Formula	Symmetry	Method	Result
P4SiSnZn2	I-4	r2SCAN	D_calc 4.03 g/cm3; decomposition energy (negative if stable) 9 meV atom⁻¹; cohesive energy (E_coh) 3.38 eV per atom
AgSnTe2	R-3m	r2SCAN+rVV10	B_0 60 GPa